## ZrBi (space group P63/mmc)
r²SCAN+rVV10 results
net moment: 0.00 μB/atom

## Pb2Gd2O7 (space group Fd-3m), interstitial Cu
r²SCAN results
remark: may include the filling of a band
binding energy of one added Cu atom: -2.38 eV

## hexagonal Ni9Cu3Ge4Si2 (space group P-62m, #189)
r²SCAN results
bulk modulus: 184 GPa

## orthorhombic FeTaW6Se16 (space group Amm2, #38)
r²SCAN+rVV10 results
bulk modulus: 48 GPa

## monoclinic CaBi2MgCdI2Br10 (space group C2, #5), gap: G0W0, wavelength: 589, thickness: 500
G0W0 from r²SCAN (with r²SCAN's spin-orbit coupling added) results
calculated band gap with spin-orbit coupling: 3.21 eV
calculated excess of the least direct gap over the band gap with spin-orbit coupling: 0.14 eV

## trigonal In2Ti3N4 (space group P-3m1, #164), neutral indium vacancy (VIn), In-rich limit
LDA results
defect formation energy: 0.85 eV

## MgCdBe2S4 (space group C2221)
r²SCAN results
volume: 19.3 Å³/atom

## VNiSi (space group P4/nmm)
r²SCAN results
largest atomic moment: 1.33 μB
magnetisation: 0.00 T
size of the spin polarisation at Fermi level: 0.00 %
lead of parallel spins over the best other order: -104 meV per magnetic atom

## hexagonal Ta4SiC3 (space group P63/mmc, #194), (10-10) face
r²SCAN results
surface energy: 2.14 J/m2

## rhombohedral RbZr8Cl8 (space group R-3m, #166)
r²SCAN+rVV10, with faces that a learned potential relaxed and DFT didn't results
formation energy of a 5 nm particle, from slabs that a learned potential relaxed and DFT didn't: -1.407 eV per atom

## orthorhombic Ti2BeN (space group Cmcm, #63)
GGA-PBEsol results
calculated band gap: 0.00 eV

## monoclinic Zn3Re4Si5O6N10 (space group Pm, #6), (001) face
GGA-PBEsol results
surface energy: 1.60 J/m2